According to r2SCAN, Ru2Al3 (I4/mmm) (Os2Al3-type structure, in shear on (010) along [100], other stresses relaxed) (remark: past the first instability in r2SCAN) has a lowest phonon frequency on a small supercell's q-grid at shear strain γ = 24.5% (zone-center acoustic modes omitted, negative for an unstable mode) of -1.71 THz and a lowest phonon frequency on a small supercell's q-grid at shear strain γ = 28% (zone-center acoustic modes omitted, negative for an unstable mode) of -3.12 THz.

At the LDA level, CaTiO3 in the perovskite structure with 1 La and 1 N substituting for Ca and O, respectively, per 8 f.u. (lowest arrangement found, stress-free, space group P1, pseudocubic axes a ≤ b ≤ c) (remark: not checked against measurements; the perovskite cell's tilts and polarity may come from its cation order) shows a mean metal–anion–metal bridging angle between octahedra of 154.0 ° and a largest absolute difference between a cell angle and 90° of 0.9 °.

According to r2SCAN, a N substitutional on O complexed with a Ge substitutional on In in c-indium oxide (charge +3, C1 symmetry, local vibrational mode: the highest of 2, mainly a stretch of O-N) has a mode kinetic energy fraction on the defect N of 0.52, a squared amplitude of the normalised mass-weighted eigenvector on one O atom at a distance of 1.36 Å from the defect N of 0.48 and a vibration angle of the defect's N atom from a ⟨111⟩ direction of 12 °.

According to PBEsol ΔSCF on HSE06 geometries, a Si atom (bonded to 3 O at 1.62 to 1.71 Å and 1 Si at 2.36 Å; 1.4 Å from the defect's centre; 1.5 Å into the amorphous SiO2 from the interface) at an O vacancy (charge 0; 2.0 Å into the amorphous SiO2 from the interface) in a stack of monoclinic HfO2(001) film on an amorphous SiO2 substrate (remark: atoms' shifts narrowly missed their lab check; one small model of the interface; the frozen core made Si's shifts 12% too large in test molecules) has a Si 2p CLS vs. mean BE inside defect-free a-SiO2 of -1.54 eV, an initial-state Si 2p CLS vs. the mean line of the defect-free a-SiO2 interior of -0.69 eV and a screening contribution to the Si 2p binding-energy shift with respect to the average inside the a-SiO2 without the defect of -0.85 eV.